Crystal & Case & Functional & Remark & Result \\
\hline
gold in place of an tantalum atom in amorphous Cu$_{50}$Ta$_{50}$ & mean over sites & RPBE on r2SCAN geometries & not checked against measurements; a learned potential made the glass; only 2 sites gave a value & energy of substitution with Au and Ta chemical potentials taken from the bulk elements 0.05 eV \\
Ga substituting for one Cu atom at a depth of 2.1 Å in Cu(111) & - & rev-vdW-DF2 & this method missed its lab check on pure metals & ΔE for host + GaH$_{3}$(g) → host with Ga in place of one Cu + 3/2 H$_{2}$(g) + Cu(s) -1.79 eV; segregation energy relative to the equivalent site 4.1 Å below the surface (negative if this site is favored) 0.06 eV \\
P_Mo in MoSi$_{2}$(112) (tetragonal, Si-terminated, site depth 5.0 Å) & - & RPBE on rescaled rev-vdW-DF2 geometries & the same calculation in rev-vdW-DF2 missed its lab check on pure metals & ΔE for host + PH$_{3}$(g) → host with P in place of one Mo + 3/2 H$_{2}$(g) + Mo(s) 4.62 eV \\
N substituting for one Mo atom at a depth of 0.7 Å in Mo(111) & N relaxes off the site & rev-vdW-DF2 & this method missed its lab check on pure metals & ΔE for host + NH$_{3}$(g) → host with N in place of one Mo + 3/2 H$_{2}$(g) + Mo(s) 0.75 eV; segregation energy relative to the equivalent site 5.2 Å below the surface (negative if this site is favored) -1.61 eV \\
substitutional Ga at the Cu site 3.5 Å below the Al-terminated θ-CuAl$_{2}$(001) surface & - & rev-vdW-DF2 & this method missed its lab check on pure metals & ΔE for host + GaH$_{3}$(g) → host with Ga in place of one Cu + 3/2 H$_{2}$(g) + Cu(s) -0.68 eV \\
single Sb-for-Si substitution in the terminating Si plane of NbSi$_{2}$(10$\bar{1}$2) & - & BEEF-vdW on rescaled rev-vdW-DF2 geometries & the same calculation in rev-vdW-DF2 missed its lab check on pure metals & ΔE for host + SbH$_{3}$(g) → host with Sb in place of one Si + 3/2 H$_{2}$(g) + Si(s) -1.94 eV; segregation energy relative to the equivalent site 4.1 Å below the surface (negative if this site is favored) -2.06 eV \\
Mo_Sc defect 4.9 Å beneath the Al/Sc-terminated (111) surface of Al$_{3}$Sc & - & BEEF-vdW on rescaled rev-vdW-DF2 geometries & the same calculation in rev-vdW-DF2 missed its lab check on pure metals & formation energy of substitutional Mo on the Sc site (referenced to the elemental solids) 1.30 eV \\
ruthenium in place of an tungsten atom in amorphous W$_{50}$Si$_{20}$N$_{30}$ & mean over sites & RPBE on r2SCAN geometries & not checked against measurements; a learned potential made the glass & energy of substitution with Ru and W chemical potentials taken from the bulk elements 0.28 eV \\
substitutional In atom in the top layer of Ir(111) & - & r2SCAN+rVV10 on rescaled rev-vdW-DF2 geometries & the same calculation in rev-vdW-DF2 missed its lab check on pure metals & ΔE for host + InH$_{3}$(g) → host with In in place of one Ir + 3/2 H$_{2}$(g) + Ir(s) -3.57 eV; segregation energy relative to the equivalent site 4.4 Å below the surface (negative if this site is favored) -2.13 eV \\
N in place of one Al atom 4.0 Å below the Al-terminated Al3Ti(110) surface & N relaxes off the site & r2SCAN+rVV10 on rescaled rev-vdW-DF2 geometries & the same calculation in rev-vdW-DF2 missed its lab check on pure metals & ΔE for host + NH$_{3}$(g) → host with N in place of one Al + 3/2 H$_{2}$(g) + Al(s) 1.30 eV \\
iridium in place of an ruthenium atom in amorphous Ru$_{50}$Zr$_{50}$ & mean over sites & PBEsol on r2SCAN geometries & not checked against measurements; a learned potential made the glass & energy of substitution with Ir and Ru chemical potentials taken from the bulk elements -0.89 eV \\
Ni substituting for one Pd atom at a depth of 1.9 Å in Pd(100) & - & rev-vdW-DF2 & this method missed its lab check on pure metals & energy change on replacing one Pd with Ni (solid Pd and ferromagnetic solid Ni reservoirs) 0.20 eV \\